Calculated properties

optB88-vdW gives a substitutional copper impurity at the magnesium site (CuMg) in Zn3LaMg2 (P6/mmm) (1 out of 12) a DOS within ~0.4 eV of EF of 0.477 states/eV per atom.